DFT results

Formula	Symmetry	Method	Result
Tl4CeTe4	C2/m	r²SCAN+rVV10 shifted to the HSE06 gap	refractive index at 589 nm (at 19° from a) 3.69; refractive index at 589 nm (along b) 3.99; refractive index at 589 nm (at 49° from c) 3.93
Zn2GaO2N	Cmc21	r²SCAN shifted to the HSE06 gap	refractive index at 589 nm (along a) 2.13; refractive index at 589 nm (along b) 2.14; refractive index at 589 nm (along c) 2.16
TbY3V4O16	C222	r²SCAN shifted to the HSE06 gap	refractive index at 589 nm (along a) 2.20; refractive index at 589 nm (along b) 2.01; refractive index at 589 nm (along c) 2.01
CsYGeS4	P21/m	r²SCAN+rVV10 shifted to the HSE06 gap	refractive index at 589 nm (at 35° from c) 2.22; refractive index at 589 nm (along b) 2.26; refractive index at 589 nm (at 16° from a) 2.33